Within r2SCAN, HfRh$_6$Si$_4$ (hafnium rhodium silicide) [P-6m2] is found to have a C$_{11}$ of 357 GPa, a C$_{12}$ of 153 GPa, a C$_{13}$ of 198 GPa, a C$_{33}$ of 328 GPa and a C$_{44}$ of 111 GPa. Within r2SCAN, Y3ScO [Pm-3m] is found to have a C$_{11}$ of 93.8 GPa, a C$_{12}$ of 51.8 GPa and a C$_{44}$ of 54.9 GPa. Within r2SCAN, TiMn2Pd8 [C2/m] is found to have a C$_{46}$ of 4.1 GPa. Within r2SCAN, intermetallic Ta$_5$Pt [C2/m] is found to have a C$_{46}$ of 4.2 GPa.